Calculated properties

YSi2 (C2/m) was studied in r2SCAN meta-GGA, where its shortest distance between yttrium and a neighbouring atom equals 2.944 Å.